At the HSE06 level, Zn₂Mo₃O₈ (P6₃mc, hexagonal) (remark: doubtful: it includes the strain energy of another functional's geometry) shows a ΔE_f of -1.78 eV atom⁻¹.